DFT results

Compound & System & Method & Remark & Result \\
\hline
amorphous InGaZnO4 cooled from the melt at 270 K/ps & O atom (bonded to 1 In, 1 Ga and 1 Zn; 2.76 Å from the defect) at an O vacancy with one H 3.6 Å away (charge -1; as H on metal; the missing O was bonded to 2 In and 1 Ga; the metals nearest to the vacant site are Zn at 1.5 Å, In at 1.9 Å, Zn at 2.1 Å, Zn at 2.6 Å and Ga at 3.0 Å) & r²SCAN & not checked against measurements; a learned potential made the glass; metals trap two of the electrons, and in HSE06 such forms are almost never as stable as charge +1; includes a lasting rearrangement of the glass; without the cell's charged background, about 0.2 eV higher per unit of positive charge; with the core hole its sign may differ & initial-state contribution to the O 1s binding energy shift from the average over O atoms in the defect-free film 0.07 eV; initial-state O 1s core-level binding energy shift relative to the same atom in the defect-free structure -0.18 eV \\
amorphous In-Ga-Zn oxide (In:Ga:Zn = 1:4:1) & O atom (neighbours Ga at 1.81 Å (which has 4 O), Zn at 1.94 Å (4 O), In at 2.01 Å (5 O)), defect-free, quenched sample 3 & r²SCAN & not checked against measurements; a learned potential made the glass & initial-state contribution to the O 1s binding energy shift from the average over O atoms in the defect-free film -0.54 eV \\